Calculations on rhombohedral Na2SiTeO6 (space group R3) with r2SCAN shifted to the HSE06 gap yield a n(0) of 1.73, an ion-clamped dielectric constant of 2.98, a refractive index at 589 nm of 1.75, a Δn(λ → ∞) of 0.078, a double refraction for 589 nm light of 0.085 and an Abbe no. of 50. Calculations on triclinic K5Ti2F12 (space group P1) with r2SCAN+U shifted to the HSE06 gap yield a n(0) of 1.44, an ion-clamped dielectric constant of 2.06, a refractive index at 589 nm of 1.43, a Δn(λ → ∞) of 0.017, a double refraction for 589 nm light of 0.011 and a direct absorption onset at α = 1 μm⁻¹ of 1.28 eV. Calculations on K2NaAlSb2 (space group Ibam) with r2SCAN+rVV10 shifted to the HSE06 gap yield a n(0) of 2.68, an ion-clamped dielectric constant of 7.19, a refractive index at 589 nm of 3.31, a Δn(λ → ∞) of 0.164, a double refraction for 589 nm light of 0.287 and a direct absorption onset at α = 1 μm⁻¹ of 2.10 eV. With r2SCAN shifted to the HSE06 gap, we obtain for monoclinic Li2HgS2 (space group C2/m) a n(0) of 2.08, an ion-clamped dielectric constant of 4.31, a refractive index at 589 nm of 2.16, a Δn(λ → ∞) of 0.568, a double refraction for 589 nm light of 0.656 and an Abbe no. of 17. Calculations on rhombohedral Li3YTe3 (space group R-3) with r2SCAN+rVV10 shifted to the HSE06 gap yield a n(0) of 2.45, an ion-clamped dielectric constant of 6.00, a refractive index at 589 nm of 2.68, a Δn(λ → ∞) of 0.016, a double refraction for 589 nm light of 0.031 and a direct absorption onset at α = 1 μm⁻¹ of 2.98 eV. With r2SCAN+rVV10 shifted to the HSE06 gap, we obtain for triclinic C18H10O4 (space group P-1) a n(0) of 2.18, an ion-clamped dielectric constant of 4.75, a Δn(λ → ∞) of 1.254, a double refraction for 589 nm light of 3.964, a direct absorption onset at α = 1 μm⁻¹ of 2.14 eV and a computed onset–gap separation (E_onset − E_gap) of 0.17 eV. Calculations on hexagonal Mn3CrO8 (space group P6_3mc) with r2SCAN+U shifted to the HSE06 gap yield a n(0) of 2.62, an ion-clamped dielectric constant of 6.87, a refractive index at 589 nm of 3.40, a Δn(λ → ∞) of 0.117, a double refraction for 589 nm light of 0.435 and a direct absorption onset at α = 1 μm⁻¹ of 2.10 eV. With r2SCAN+rVV10 shifted to the HSE06 gap, we obtain for CsDyMnS3 (space group Cmcm) a n(0) of 2.17, an ion-clamped dielectric constant of 4.69, a refractive index at 589 nm of 2.27, a Δn(λ → ∞) of 0.170, a double refraction for 589 nm light of 0.226 and an Abbe no. of 14.